{"compound": "GB diffusion of Ti in the Σ5 (210)[001] symmetric tilt GB of fcc Al", "method": "r2SCAN meta-GGA", "remark": "this method missed its lab check", "relative energy of substitutional Ti, referenced to the most stable Ti state there [eV]": 0.00, "relative energy of the substitutional Ti–vacancy pair on Al sites, referenced to the most stable Ti state there [eV]": 0.31, "relative stability of the Ti interstitial/interstitialcy (energy above the lowest-energy Ti state there) [eV]": 0.27}